| formula | symmetry | method | remark | result |
|---|---|---|---|---|
| B$_{12}$Zr | Fm$\bar{3}$m | optB88-vdW//rev-vdW-DF2 | not checked against measurements | formation free energy at 200 °C including harmonic vibrational contributions -0.240 eV per atom; formation free energy at 300 °C including harmonic vibrational contributions -0.242 eV per atom; formation free energy at 400 °C including harmonic vibrational contributions -0.244 eV per atom |
| monoclinic CuF$_{2}$ | - | optB88-vdW//rev-vdW-DF2 | not checked against measurements; open d shells are described poorly without a U | ΔG$_{f}$(200 °C) from Cu(s) and F$_{2}$(g, 1 bar), harmonic approximation -1.408 eV per atom; ΔG$_{f}$(300 °C) from Cu(s) and F$_{2}$(g, 1 bar), harmonic approximation -1.356 eV per atom; ΔG$_{f}$(400 °C) from Cu(s) and F$_{2}$(g, 1 bar), harmonic approximation -1.305 eV per atom |
| WO2Cl2 | Pmc21 | r2SCAN+rVV10//rev-vdW-DF2 | not checked against measurements; has imaginary modes | harmonic free energy of formation at 200 °C from solid W and O$_{2}$ gas at 1 bar and Cl$_{2}$ gas at 1 bar -1.464 eV per atom; harmonic free energy of formation at 300 °C from solid W and O$_{2}$ gas at 1 bar and Cl$_{2}$ gas at 1 bar -1.398 eV per atom; harmonic free energy of formation at 400 °C from solid W and O$_{2}$ gas at 1 bar and Cl$_{2}$ gas at 1 bar -1.334 eV per atom |
| BrZr | R$\bar{3}$m | optB88-vdW//rev-vdW-DF2 | not checked against measurements; its phonons are doubtful | ΔG$_{f}$(200 °C) from Zr(s) and Br$_{2}$(g, 1 bar), harmonic approximation -1.010 eV per atom; ΔG$_{f}$(300 °C) from Zr(s) and Br$_{2}$(g, 1 bar), harmonic approximation -0.965 eV per atom; ΔG$_{f}$(400 °C) from Zr(s) and Br$_{2}$(g, 1 bar), harmonic approximation -0.921 eV per atom |
| Cu2Al3 | P-3m1 | rev-vdW-DF2 | not checked against measurements | formation free energy at 200 °C including harmonic vibrational contributions -0.164 eV per atom; formation free energy at 300 °C including harmonic vibrational contributions -0.163 eV per atom; formation free energy at 400 °C including harmonic vibrational contributions -0.162 eV per atom |
| fcc HNi | - | RPBE//rev-vdW-DF2 | not checked against measurements | ΔG$_{f}$(200 °C) from Ni(s) and H$_{2}$(g, 1 bar), harmonic approximation 0.161 eV per atom; ΔG$_{f}$(300 °C) from Ni(s) and H$_{2}$(g, 1 bar), harmonic approximation 0.190 eV per atom; ΔG$_{f}$(400 °C) from Ni(s) and H$_{2}$(g, 1 bar), harmonic approximation 0.218 eV per atom |
| Th2S3-type Ti2O3 | Pnma | RPBE//rev-vdW-DF2 | not checked against measurements | ΔG$_{f}$(200 °C) from Ti(s) and O$_{2}$(g, 1 bar), harmonic approximation -2.324 eV per atom; ΔG$_{f}$(300 °C) from Ti(s) and O$_{2}$(g, 1 bar), harmonic approximation -2.262 eV per atom; ΔG$_{f}$(400 °C) from Ti(s) and O$_{2}$(g, 1 bar), harmonic approximation -2.202 eV per atom |
| F$_{5}$Mo | C2/m | RPBE//rev-vdW-DF2 | not checked against measurements; has imaginary modes; open d shells are described poorly without a U | ΔG$_{f}$(200 °C) from Mo(s) and F$_{2}$(g, 1 bar), harmonic approximation -2.078 eV per atom; ΔG$_{f}$(300 °C) from Mo(s) and F$_{2}$(g, 1 bar), harmonic approximation -2.017 eV per atom; ΔG$_{f}$(400 °C) from Mo(s) and F$_{2}$(g, 1 bar), harmonic approximation -1.956 eV per atom |
| TiBr2 | P-3m1 | optB88-vdW//rev-vdW-DF2 | not checked against measurements; has imaginary modes; open d shells are described poorly without a U | ΔG$_{f}$(200 °C) from Ti(s) and Br$_{2}$(g, 1 bar), harmonic approximation -1.069 eV per atom; ΔG$_{f}$(300 °C) from Ti(s) and Br$_{2}$(g, 1 bar), harmonic approximation -1.014 eV per atom; ΔG$_{f}$(400 °C) from Ti(s) and Br$_{2}$(g, 1 bar), harmonic approximation -0.960 eV per atom |
| Al$_{9}$Ir$_{2}$ | P2$_{1}$/c | RPBE//rev-vdW-DF2 | not checked against measurements | formation free energy at 200 °C including harmonic vibrational contributions -0.498 eV per atom; formation free energy at 300 °C including harmonic vibrational contributions -0.495 eV per atom; formation free energy at 400 °C including harmonic vibrational contributions -0.492 eV per atom |
| Cl$_{8}$Sc$_{5}$ | C2/m | rev-vdW-DF2 | not checked against measurements; has imaginary modes; open d shells are described poorly without a U | ΔG$_{f}$(200 °C) from Sc(s) and Cl$_{2}$(g, 1 bar), harmonic approximation -1.710 eV per atom; ΔG$_{f}$(300 °C) from Sc(s) and Cl$_{2}$(g, 1 bar), harmonic approximation -1.661 eV per atom; ΔG$_{f}$(400 °C) from Sc(s) and Cl$_{2}$(g, 1 bar), harmonic approximation -1.613 eV per atom |
| PV$_{3}$ | P4$_{2}$/n | RPBE//rev-vdW-DF2 | not checked against measurements | free energy of formation from the elements (solid V + black phosphorus) at 200 °C, harmonic approximation -0.629 eV per atom; free energy of formation from the elements (solid V + black phosphorus) at 300 °C, harmonic approximation -0.621 eV per atom; free energy of formation from the elements (solid V + black phosphorus) at 400 °C, harmonic approximation -0.613 eV per atom |
| Magnéli phase O$_{11}$Ti$_{6}$ | P$\bar{1}$ | r2SCAN+rVV10//rev-vdW-DF2 | not checked against measurements; has imaginary modes; its phonons are doubtful; open d shells are described poorly without a U; a lower electronic state may exist | ΔG$_{f}$(200 °C) from Ti(s) and O$_{2}$(g, 1 bar), harmonic approximation -3.055 eV per atom; ΔG$_{f}$(300 °C) from Ti(s) and O$_{2}$(g, 1 bar), harmonic approximation -2.995 eV per atom; ΔG$_{f}$(400 °C) from Ti(s) and O$_{2}$(g, 1 bar), harmonic approximation -2.937 eV per atom |
| Nb4N5 | I4/m | RPBE//rev-vdW-DF2 | not checked against measurements | ΔG$_{f}$(200 °C) from Nb(s) and N$_{2}$(g, 1 bar), harmonic approximation -0.618 eV per atom; ΔG$_{f}$(300 °C) from Nb(s) and N$_{2}$(g, 1 bar), harmonic approximation -0.566 eV per atom; ΔG$_{f}$(400 °C) from Nb(s) and N$_{2}$(g, 1 bar), harmonic approximation -0.515 eV per atom |
| epsilon-H$_{2}$Hf | - | optB88-vdW//rev-vdW-DF2 | not checked against measurements | ΔG$_{f}$(200 °C) from Hf(s) and H$_{2}$(g, 1 bar), harmonic approximation -0.246 eV per atom; ΔG$_{f}$(300 °C) from Hf(s) and H$_{2}$(g, 1 bar), harmonic approximation -0.197 eV per atom; ΔG$_{f}$(400 °C) from Hf(s) and H$_{2}$(g, 1 bar), harmonic approximation -0.147 eV per atom |
| F$_{3}$Ni | R$\bar{3}$ | RPBE//rev-vdW-DF2 | not checked against measurements; open d shells are described poorly without a U | ΔG$_{f}$(200 °C) from Ni(s) and F$_{2}$(g, 1 bar), harmonic approximation -1.153 eV per atom; ΔG$_{f}$(300 °C) from Ni(s) and F$_{2}$(g, 1 bar), harmonic approximation -1.091 eV per atom; ΔG$_{f}$(400 °C) from Ni(s) and F$_{2}$(g, 1 bar), harmonic approximation -1.029 eV per atom |